First-principles data

When the P_Si–O_i center in alpha-quartz SiO2 (charge 0, spin 1/2, about C2 symmetry, nucleus: Si with 4 O at 1.60 to 1.64 Å, 4.04 Å from the atom with the most spin, mean of 2 alike) is calculated with HSE06, the integrated spin magnetization in the atom's Voronoi volume is 0.000 electrons.

We ran PBEsol on HSE06 geometries on the H_i–N_i center in monoclinic HfO2 (charge -1, spin 1/2, about C1 symmetry, nucleus: Hf with 7 O at 2.12 to 2.30 Å, 1 N at 2.21 Å and 1 H at 2.45 Å, 2.21 Å from the atom with the most spin) (remark: this charge is never the stable one) and found that its integrated spin magnetization in the atom's Voronoi volume is -0.007 electrons.

We ran HSE06 on the Al_Si–V_N center in beta-Si3N4 (charge -1, spin 1/2, on the N site with 3 Si at a mean 1.73 Å, about Cs symmetry, nucleus: Si with 3 N at 1.75 to 1.76 Å, 3.02 Å from the atom with the most spin) and found that its integrated spin magnetization in the atom's Voronoi volume is 0.264 electrons, its s-orbital spin population in the atom's PAW sphere is 0.061 electrons, its spin-up minus spin-down p occupation in the atom's PAW sphere is 0.086 electrons and its d-orbital spin population in the atom's PAW sphere is 0.007 electrons.

When Pd_Si in Si (charge -1, spin 1/2, about C1 symmetry, nucleus: Si with 4 Si at 2.34 to 2.36 Å, 3.85 Å from the atom with the most spin) is calculated with r²SCAN on HSE06 geometries (remark: not the lowest state that a search found; the ground state is unsure), the integrated spin magnetization in the atom's Voronoi volume is 0.036 electrons.